Computed values

At the r2SCAN+rVV10 level, the (11-20) facet of Al6Cu3Co in P3m1 (slab thickness = 6.1 Å) shows a D(E) averaged from about 0.2 eV below to about 0.2 eV above E_F of 0.383 states/eV per atom.

According to DFT-PBEsol, the neutral point defect V(C) (site 3 of 4) in ordered Ge3.5Si1.5C2 in Cm (42-atom cell, chemical potentials of the pure elements) has a formation energy of 0.2 eV.

According to DFT-r2SCAN, the (1 1 0) facet of InZnZr2 in P4/mmm (slab thickness = 4.3 Å) has an average distance from each atom to its closest neighbor of 2.826 Å, a separation of the film's two opposite outermost atomic planes of 2.394 Å and a shortest nearest-neighbor distance of 2.669 Å.

According to DFT-PBEsol, the neutral point defect Pt(Ni) (site 1 of 3) in Ni5Pt2Fe in Cmmm (periodic cell with 32 atoms) has a mean outward NN displacement Δr around the defect of 0.043 Å and a maximum host-atom displacement of 0.066 Å.

At the DFT-PBEsol level, the (1 0 0) facet of GaPd2Y2 in P4/mbm (slab thickness = 11.2 Å) shows a work function φ of 3.2 eV.

According to DFT-PBEsol, MgBaGe in Cmcm has a D(E) averaged from about 0.4 eV below to about 0.4 eV above E_F of 0.256 states/eV per atom.

At the DFT-r2SCAN level, the neutral point defect V(Ta) (site 1 of 3) in W3Ta5 in P4/mmm (32-atom simulation cell, Ta-rich chemical potentials) shows a formation energy of 5.3 eV.

According to DFT-r2SCAN, Ag4AlIn3Se8 in C2 has a CBM effective mass of 0.09 mₑ.

At the DFT-r2SCAN level, the neutral point defect v(V) in Mo5V3 in Im-3m (periodic cell with 32 atoms) shows a D(E) averaged from about 0.4 eV below to about 0.4 eV above E_F of 0.733 states/eV per atom.

At the LAK level, the neutral point defect Si(i) in AlKSiO4 in I-4 (28-atom cell, chemical potentials of the pure elements) (remark: doubtful: it includes the strain energy of another functional's geometry) shows a formation energy of 4.7 eV.

According to DFT-r2SCAN, the (110) surface of NbRuCu in I4mm (6.8 Å film) has an average distance from each atom to its closest neighbor of 2.575 Å, a separation of the film's two opposite outermost atomic planes of 4.713 Å and a shortest nearest-neighbor distance of 2.482 Å.

At the DFT-PBEsol level, the (1 1 0) facet of Ru3Ti2Zr in P4/mmm (slab thickness = 6.6 Å) shows a γ_surf of 2.6 J m⁻².

According to HISS, the (0 0 1) facet of RuMn5Nb6 in Immm (slab thickness = 19.4 Å) has a calculated E_g of 0.0 eV.

According to r2SCAN+rVV10, the (11-20) facet of FeRuSrO6 in P312 (slab thickness = 10.1 Å) has a conduction band minimum below the vacuum level of 5.6 eV.

According to HISS, the point defect Zr(Hf) in Pd2HfMg in Fm-3m (sublattice concentration 1/8) has a D(E) averaged from about 0.4 eV below to about 0.4 eV above E_F of 0.479 states/eV per atom.

According to r2SCAN+D3(BJ), Zn2Pd4Pt2TaSc7 in Cm (pair arrangement: intermediate) (remark: doubtful: the cells may differ in a second way, such as a distortion that only some of them made, so their differences needn't come from the stated change) has a pair interaction energy E_int (negative values indicate attraction) of -0.358 eV.

At the DFT-HSE06 level, the (1 0 0) facet of AlGaZn2Ca in Imm2 (slab thickness = 6.1 Å) shows a calculated E_g of 0.0 eV.

At the DFT-r2SCAN level, the (11-20) facet of Al6NiCo in R3m (slab thickness = 4.1 Å) shows a work function φ of 4.2 eV.

At the HSE12s+SOC level, the (1 1 0) facet of WVNb2 in Fm-3m (slab thickness = 9.0 Å) shows a work function φ of 4.7 eV.

At the DFT-r2SCAN level, the point defect Pt(Al) in AlTi2C MAX phase (sublattice concentration 1/8) shows a ΔE_sub of -0.2 eV.

According to DFT-HSE06, the (1 0 0) facet of GaPd2SrSi in P4/nmm (slab thickness = 4.3 Å) (remark: doubtful: it includes the strain energy of another functional's geometry) has a γ_surf of 0.9 J m⁻².

According to DD-r2SCANH, Pt substituting for Au (site 2 of 2) in CsAuF4 in C2/m (1 in 4) has a calculated energy gap between occupied and unoccupied states of 5.190 eV, a net μ_spin per cell of 1 Bohr magnetons and a largest single-site spin moment (m_max) of 0.666 Bohr magnetons.

According to DFT-r2SCAN, the neutral point defect V(As) in Al3InP3As in Cm (48-atom cell, chemical potentials of the pure elements) has a formation energy of 4.7 eV.

At the DFT-r2SCAN level, the (0 0 1) facet of Ni4Nb in Imma (slab thickness = 12.2 Å) shows an average distance from each atom to its closest neighbor of 2.423 Å, a separation of the film's two opposite outermost atomic planes of 10.88 Å and a shortest nearest-neighbor distance of 2.336 Å.